TASK run on Zr on Al's site near the interface of amorphous ZrO2 on amorphous Al2O3, 0.8 Å into the amorphous Al2O3 from interface 1, at a site bonded to 5 O (remark: one site in one model; shallow levels aren't counted; includes a wider rearrangement of the stack) finished: energetically favored charge state with the Fermi level at the top of the valence band of amorphous ZrO2 = 1 e, stable defect charge for the Fermi level at the bottom of the conduction band of amorphous ZrO2 = -1 e